- MnCo (Imma): r²SCAN CIELAB lightness L* 74, CIE a* 0.00, CIE b* -3, C*_ab 3
- CdB₂O₂(OH)₄ (C2/c): r²SCAN conduction-band density-of-states effective mass 0.52 m0, CB effective density of states at room temperature 9.3e+18 cm⁻³, energy of the next conduction band above the lowest one 1.61 eV, hole eff. mass 1.5 m0, hole DOS mass m_dh 2.3 m0, 300 K effective density of valence-band states N_V 8.8e+19 cm⁻³
- NbW₆Mo (P4/mmm): r²SCAN imaginary part of the interband dielectric function at 3 eV 21, imaginary part of the interband dielectric function at 5 eV 24
- La2Mn2C3 (C2/m): r²SCAN E_form -0.20 eV per atom
- Y₂TiIr₃ (P6₃/mmc): r²SCAN unscreened plasma energy of the conduction electrons 2.86 eV, minimum principal-axis bare plasma energy ħω_p,min 2.03 eV, lowest volume plasmon energy E_p 12.94 eV, solar absorptivity of the opaque material 44 %, visible transmittance T_vis at a film thickness of 10 nm 21 %, width of the hyperbolic frequency range 0.00 eV
- Td-tungsten ditelluride: r2SCAN+rVV10 Drude plasma energy ħΩ_p 0.87 eV, Fermi velocity v_F (rms) 2.43 ×10⁵ m/s, electrical resistivity times electron MFP 177 ×10⁻¹⁶ Ω m², minimum plasma frequency 0.55 eV, ω_p,max 1.03 eV, ρλ product along the best axis 138 ×10⁻¹⁶ Ω m²
- sodium superoxide (NaO₂) (Pbca): r²SCAN volume dependence of the magnetic moment, ∂ln m/∂ln V 0.06, K 36.3 GPa
- Ac₂HfO₂N₂ (I4/mmm): r2SCAN shifted to the HSE06 gap RI (long-wavelength limit) 2.40, optical permittivity ε_opt 5.78, index of refraction at 589 nm 2.58, birefringence in the long-wavelength limit 0.112, Δn at 589 nm 0.250, direct optical absorption onset E_onset at 1 μm⁻¹ 2.34 eV